First-principles data

crystal & space group & system & method & remark & surface energy σ [J/m2] \\
\hline
orthorhombic TlO$_4$Cl & Pnma & (001) surface, 11.2 Å film & SevenNet-0 (machine-learned potential) & - & 0.05 \\
Au1 Ge2 La1 Pd1 & P4/nmm & (100) surface, 8.8 Å film & N12 & doubtful: it includes the strain energy of another functional's geometry & 1.12 \\